r²SCAN predicts that titanium-site ruthenium in GaTi2C MAX phase (1 in 16) has a substitution energy E_sub of 1.6 eV. r2SCAN+SOC predicts that titanium-site tantalum (site 2 of 2) in GaTi4C2As (P-6m2, hexagonal) (1 in 16) (remark: doubtful: it includes the strain energy of another functional's geometry) has a substitution energy E_sub of 0.2 eV. PBEsol predicts that indium-site zinc in In2Pd7Ba3 (C2/m, monoclinic) (1 in 6) has a substitution energy E_sub of 0.0 eV. MACE-MPA-0 (machine-learned potential) predicts that tantalum-site niobium (site 2 of 3) in RhTa5 (P4/mmm, tetragonal) (1 in 20) has a substitution energy E_sub of 0.1 eV. r²SCAN gives silicon-site lead in Zr2Si (I4/mcm, tetragonal) (1 in 8) a substitution energy E_sub of 2.1 eV. r2SCAN+SOC gives copper-site cadmium (next to 2 Co, 6 Cu and 6 Ti) in Cu3CoTi4 (P4mm, tetragonal) (1 in 12) (remark: doubtful: it includes the strain energy of another functional's geometry) a substitution energy E_sub of 0.6 eV. MS-PBEl predicts that magnesium-site aluminum (11-fold site) in β′-Mg9Si5 (1 in 18) (remark: doubtful: it includes the strain energy of another functional's geometry) has a substitution energy E_sub of 1.0 eV. LDA gives germanium-site sodium in kesterite ZnCu2GeS4 (1 in 4) (remark: doubtful: it includes the strain energy of another functional's geometry) a substitution energy E_sub of 1.2 eV. r²SCAN predicts that P substituting for Sb in In3Ga3As5Sb (Pmm2) (1 in 4) has a substitution energy E_sub of -0.5 eV. r2SCAN+rVV10 gives Mn substituting for Ir in IrO2 (P42/mnm) (1 in 8) a substitution energy E_sub of -3.0 eV. r²SCAN gives Sc substituting for Zr in Hf3ZrBi2P2 (P3m1) (1 in 4) a substitution energy E_sub of -0.2 eV. WC predicts that tin-site gold in NiAs-type SnPt (1 in 16) (remark: doubtful: it includes the strain energy of another functional's geometry) has a substitution energy E_sub of 1.3 eV. SevenNet-0+D3(BJ) (machine-learned potential) predicts that Sn substituting for Mg in antifluorite Mg2Ge (Fm-3m) (1 in 32) has a substitution energy E_sub of 0.8 eV. N12 predicts that selenium-site tellurium in CuSeO4 (C2/c, monoclinic) (1 in 6) (remark: doubtful: it includes the strain energy of another functional's geometry) has a substitution energy E_sub of -0.3 eV. HSE06 gives sulfur-site phosphorus in TiS2 (I4_1/amd, tetragonal) (1 in 32) (remark: doubtful: the cell isn't fully relaxed) a substitution energy E_sub of 2.5 eV. r²SCAN gives Ru substituting for Pt in Pt2B (P63/mmc) (1 in 16) a substitution energy E_sub of 0.4 eV. SOGGA predicts that O substituting for N in LiUN2 (I41/amd) (1 in 16) (remark: doubtful: it includes the strain energy of another functional's geometry) has a substitution energy E_sub of -2.3 eV. r²SCAN gives selenium-site phosphorus (site 3 of 4) in Mo3TaSe8 (Pmm2, orthorhombic) (1 in 16) (remark: doubtful: it includes the strain energy of another functional's geometry) a substitution energy E_sub of 1.3 eV. PBEsol predicts that Ir substituting for Ru in RuB (P-6m2) (1 in 18) has a substitution energy E_sub of 0.1 eV. LAK predicts that selenium-site tellurium (site 1 of 4) in GeBi4Se7 (P-3m1, trigonal) (1 in 21) (remark: doubtful: it includes the strain energy of another functional's geometry) has a substitution energy E_sub of 0.7 eV. r2SCAN+D4 gives P substituting for Se (site 2 of 3) in BaSe3 (P21212) (1 in 24) a substitution energy E_sub of 1.6 eV. LDA predicts that tin-site lead (site 1 of 2) in Sn2ZrHfSe8 (P3m1, trigonal) (1 in 6) (remark: doubtful: it includes the strain energy of another functional's geometry) has a substitution energy E_sub of 1.0 eV. r²SCAN predicts that O substituting for N in Ti4SiN2 (Cmcm) (1 in 12) has a substitution energy E_sub of -1.4 eV. PET-MAD-S 1.6 (machine-learned potential) gives yttrium-site hafnium (site 2 of 2) in Y3GeTe2 (C2/m, monoclinic) (1 in 18) a substitution energy E_sub of 2.1 eV. vdW-DF-cx gives selenium-site tellurium (site 2 of 4) in wurtz-kesterite SnZnLi2Se4 (1 in 16) (remark: doubtful: it includes the strain energy of another functional's geometry) a substitution energy E_sub of 0.6 eV. HSE06 gives gallium-site germanium (site 2 of 6) in AlGa3P3Sb (P3m1, trigonal) (1 in 18) (remark: doubtful: it includes the strain energy of another functional's geometry) a substitution energy E_sub of 1.4 eV. N12 predicts that yttrium-site scandium (8-fold site) in Y5Ge3 (P6_3/mcm, hexagonal) (1 in 20) (remark: doubtful: it includes the strain energy of another functional's geometry) has a substitution energy E_sub of 0.0 eV. SevenNet-0 (machine-learned potential) gives Cd substituting for In in Mg2HfIn (P4/mmm) (1 in 8) a substitution energy E_sub of 0.4 eV. r²SCAN predicts that titanium-site hafnium in SnTaTi2 (P4_2/mmc, tetragonal) (1 in 16) has a substitution energy E_sub of 0.2 eV. r2SCAN+rVV10 gives potassium-site strontium (site 2 of 2) in HgPbK2Cl6 (R3, rhombohedral) (1 in 6) (remark: doubtful: it includes the strain energy of another functional's geometry) a substitution energy E_sub of -1.6 eV. r2SCAN+rVV10 predicts that selenium-site bismuth (next to 3 In and 1 Mg) in In4MnMgSe8 (R3m, rhombohedral) (1 in 16) (remark: not the ground state; doubtful: it includes the strain energy of another functional's geometry) has a substitution energy E_sub of 2.6 eV. optB88-vdW predicts that selenium-site bismuth (site 7 of 7) in ZrHf3SSe7 (P3m1, trigonal) (1 in 21) (remark: doubtful: it includes the strain energy of another functional's geometry) has a substitution energy E_sub of 2.9 eV.